With r²SCAN+rVV10, we obtain for a free-standing (001) film of 6 cation layers cut from monoclinic (P21/c) Hf0.5Zr0.5O2 (Hf and Zr in alternate planes, 2×1 cell, bare, doped with 1 La for Hf and 1 interstitial H per 53 Å² cell, dopants in the second cation layer at the face with the lower vacuum level before doping) (remark: not checked against measurements; includes a move of the H to the surface) a mean change on doping in the bond vectors of cation layer 1 (counted from the face with the higher vacuum level before doping) of 0.01 Å, a mean change on doping in the bond vectors of cation layer 2 (counted from the face with the higher vacuum level before doping) of 0.01 Å, a mean change on doping in the bond vectors of cation layer 3 (counted from the face with the higher vacuum level before doping) of 0.03 Å, a mean change on doping in the bond vectors of cation layer 4 (counted from the face with the higher vacuum level before doping) of 0.10 Å, a mean change on doping in the bond vectors of cation layer 5 (counted from the face with the higher vacuum level before doping) of 0.36 Å and a mean change on doping in the bond vectors of cation layer 6 (counted from the face with the higher vacuum level before doping) of 0.31 Å.